Calculated properties

Calculations on an ordered monolayer of the phosphonic acid C11H26NO3P (R-PO(OH)2 → RPO3H* + ½ H2, R = 11-aminoundecyl) on bare NiAl(110) (4.33 molecules per nm², 1 per cell) with rev-vdW-DF2 (remark: this kind of calculation missed its lab check) yield a film thickness from the topmost atom of the uncoated substrate to the topmost atom of the monolayer, ignoring hydrogen of 15.2 Å.

Calculations on an ordered monolayer of the amine C8H19N (R-NH2 → RNH2*, R = octyl) on clean GaN(10-10) (areal density 3.04 nm⁻², 1-molecule supercell) with rev-vdW-DF2 (remark: this kind of calculation missed its lab check; protons moved, so the layer isn't quite the equation's product) yield a film thickness from the topmost atom of the uncoated substrate to the topmost atom of the monolayer, ignoring hydrogen of 7.0 Å.